First-principles data

Within PBEsol on HSE06 geometries, the (W_{Hf} + Sr_{Hf}) complex in baddeleyite-type HfO₂ (charge -1, spin 1/2, about C1 symmetry, nucleus: Hf with 7 O at 2.06 to 2.26 Å, 3.45 Å from the atom with the most spin) (remark: hardly checked against measurements for such a metal; the isotropic part lacks core polarization) is found to have a Hf-177 isotropic HFCC of 10.1 MHz and a ¹⁷⁷Hf dipolar HFC A_dip (A∥ = A_iso + 2A_dip) of -0.21 MHz.